First-principles data

Compound & Space group & System & Method & Remark & Result \\
\hline
SrAg$_2$SiTe$_4$ & I222, #23 & indium substitutional on silicon (In$_\text{Si}$), 1 in 4 & vdW-DF3-opt2 & doubtful: it includes the strain energy of another functional's geometry & ΔE$_{sub}$ -0.49 eV \\
AlB2-type HfB2 & P6/mmm & - & LAK & - & N(E) within ~0.4 eV of E$_F$ 0.087 states/eV per atom \\
Ba$_2$SiGeN$_4$ & I$\bar{4}$, #82 & - & RPA@r²SCAN & - & E$_{mix}$ (ref. BaSiN$_2$ and BaGeN$_2$, both I$\bar{4}$2d) 9.175 meV atom⁻¹ \\
intermetallic Ba$_2$PdZn$_3$Ga$_4$ & P$\bar{4}$m2, #115 & neutral palladium antisite on the zinc site (Pd$_\text{Zn}$) (4-fold site), 30-atom cell & PBEsol & - & N(E) within ~0.4 eV of E$_F$ 0.501 states/eV per atom \\